Mo(NtBu)2(NMe2)2 adsorbed on bare Cu2O(111), molecular adsorption, coverage 0.81 nm⁻² by ωB97M-V//r2SCAN+rVV10 (remark: not checked against measurements) => adsorption energy (negative if bound) -3.85 eV
EtCOOH adsorbed on α-quartz SiO2(0001) with 9.7 geminal silanols per nm², molecular adsorption, coverage 0.70 nm⁻² by HSE06-D3//r2SCAN+rVV10 (remark: the same calculation in r2SCAN+rVV10 missed its lab check) => adsorption energy (negative if bound) -0.74 eV
HfCl4 adsorbed on bare monoclinic HfO2(001), coverage 0.95 per nm², intact by rev-vdW-DF2//r2SCAN+rVV10 (remark: not checked against measurements; partly dissociated, with a bond stretched by over 18%; the surface is metastable, as it has a lower form; a bond of the surface opens) => adsorption energy (negative if bound) -3.63 eV
NO adsorbed on Ru(0001) bearing a monolayer H overlayer in fcc hollows, molecular adsorption, coverage 0.99 nm⁻² by r2SCAN+rVV10 (remark: not checked against measurements; a bond of the surface opens) => adsorption energy (negative if bound) -1.34 eV
ethanethiol adsorbed on clean Mo(110), molecular adsorption, coverage 0.89 nm⁻² by rev-vdW-DF2 (remark: the same calculation in r2SCAN+rVV10 missed its lab check; at best metastable, as a reacted form is lower in r2SCAN+rVV10) => adsorption energy (negative if bound) -1.74 eV
AlCl3 on C-type (bixbyite) In2O3(111) after fluorination to 3.4 bridging F per square nanometre, molecular adsorption, coverage 0.56 nm⁻² by rev-vdW-DF2//r2SCAN+rVV10 (remark: not checked against measurements; counts from the monomer, though the vapour can be largely dimers; a bond of the surface opens) => adsorption energy (negative if bound) -2.40 eV
HfCp(NMe2)3 adsorbed on Ge(100)-(2×1), with one Cl on each dimer atom, molecular adsorption, coverage 0.78 nm⁻² by rev-vdW-DF2//r2SCAN+rVV10 (remark: not checked against measurements; the gap nearly closes, so it's sensitive to the cell and method; at best metastable, as a reacted form is lower in r2SCAN+rVV10) => adsorption energy (negative if bound) -0.62 eV
H2O adsorbate on the clean (110) face of rutile-structured GeO2, molecular adsorption, coverage 0.93 nm⁻² by ωB97M-V//r2SCAN+rVV10 (remark: depends on the slab's thickness) => adsorption energy (negative if bound) -1.40 eV
OH adsorbed on hydroxylated hexagonal La2O3(0001), with 10.0 OH per nm², molecular adsorption, coverage 0.83 nm⁻² by r2SCAN+rVV10 (remark: not checked against measurements; one of several forms of this termination; the surface is metastable, as it has a lower form) => adsorption energy (negative if bound) -1.91 eV
HNMe2 adsorbed on bare Ta(110), coverage 0.81 per nm², intact by r2SCAN+rVV10 (remark: this method missed its lab check) => adsorption energy (negative if bound) -1.44 eV
AlH2(iPr-amd) adsorbed on Co(0001), iPr-amd: N,N'-diisopropylacetamidinate by RPBE//rev-vdW-DF2 (remark: the same calculation in rev-vdW-DF2 missed its lab check) => adsorption energy E_ads (negative = bound) -0.09 eV, formation energy (reference phases: Al(s), CH4(g), NH3(g), H2(g)) 7.85 eV
SiF4 over fluorinated β-Ga2O3(010) bearing F at 2.9 nm⁻² in terminal and 8.7 nm⁻² in bridging sites, molecular adsorption, coverage 0.73 nm⁻² by HSE06-D3//r2SCAN+rVV10 (remark: not checked against measurements; the surface is metastable, as it has a lower form) => adsorption energy (negative if bound) -0.61 eV
1,2,4-triazole adsorbed on bare β-Mo2N(001), molecular adsorption, coverage 0.69 nm⁻² by rev-vdW-DF2 (remark: the same calculation in r2SCAN+rVV10 missed its lab check; the surface is metastable, as it has a lower form) => adsorption energy (negative if bound) -1.96 eV
H2(ads) on CH2CHCH2-precovered Ir(111) with a CH2CHCH2 areal density of 2.9 × 10^14 cm⁻², slab cell with a surface area of 1.03 nm² by RPBE//rev-vdW-DF2 (remark: the same calculation in rev-vdW-DF2 missed its lab check on clean surfaces) => adsorption energy E_ads (negative = bound) 0.07 eV, change in adsorption energy relative to the clean surface (positive = weaker binding) 0.05 eV
SiMe3Cl adsorbed on Si(100)-(2×1), with one NH2 and one H on each dimer, and every NH2 on the same side of the row, molecular adsorption, coverage 0.85 nm⁻² by RPBE-D3//r2SCAN+rVV10 (remark: not checked against measurements) => adsorption energy (negative if bound) -0.44 eV
clean NiSi(010) with adsorbed NH2, face indexed in Pnma with b the shortest axis, molecular adsorption, coverage 0.89 nm⁻² by RPBE (remark: not checked against measurements; the thin slab distorts; the surface is metastable, as it has a lower form) => adsorption energy (negative if bound) -3.12 eV
IrI3 adsorbed on Si-terminated IrSi(011) (axes b < a < c) by rev-vdW-DF2 (remark: this method missed its lab check) => adsorption energy E_ads (negative = bound) -5.32 eV, formation energy (reference species: Ir(s), HI(g), H2(g)) -3.34 eV
SiH4 adsorbed on the clean InAs(110) surface, molecular adsorption, coverage 0.64 nm⁻² by HSE06-D3//r2SCAN+rVV10 (remark: the same calculation in r2SCAN+rVV10 missed its lab check) => adsorption energy (negative if bound) -0.44 eV
SiH4 at the H-terminated 4H-SiC(0001) surface, one H atom per topmost Si, molecular adsorption, coverage 1.02 nm⁻² by RPA+rSE@PBEsol//r2SCAN+rVV10 (remark: not checked against measurements) => adsorption energy (negative if bound) -0.12 eV
PH3 adsorbed on bare NiAl(110), coverage 1.08 per nm², intact by rev-vdW-DF2 (remark: the same calculation in r2SCAN+rVV10 missed its lab check) => adsorption energy (negative if bound) -0.92 eV
adsorbed CF3COOH on the distorted bare c-TaN(100) surface, molecular adsorption, coverage 0.65 nm⁻² by rev-vdW-DF2 (remark: the same calculation in r2SCAN+rVV10 missed its lab check; the thin slab distorts; the surface is metastable, as it has a lower form) => adsorption energy (negative if bound) -2.24 eV
adsorbed SiCl4 on amorphous Al2O3 at an OH coverage of 7.2 groups per nm², molecular adsorption, coverage 0.90 nm⁻² by ωB97M-V//r2SCAN+rVV10 (remark: not checked against measurements; one small patch, and a learned potential made the glass; the surface is metastable, as it has a lower form; a bond of the surface opens) => adsorption energy (negative if bound) -0.95 eV
Si(nPr)Cl3 adsorbed on β-Si3N4(0001) with 6.0 NH2 and 6.0 NH per nm², molecular adsorption, coverage 0.67 nm⁻² by ωB97M-V//r2SCAN+rVV10 (remark: not checked against measurements) => adsorption energy (negative if bound) -0.60 eV
WCl6 bound to hydroxylated monoclinic ZrO2(-111), areal density of bridging OH 4.5/nm², molecular adsorption, coverage 0.75 nm⁻² by HSE06-D3//r2SCAN+rVV10 (remark: not checked against measurements; at best metastable, as a reacted form is lower in r2SCAN+rVV10; a bond of the surface opens) => adsorption energy (negative if bound) -2.14 eV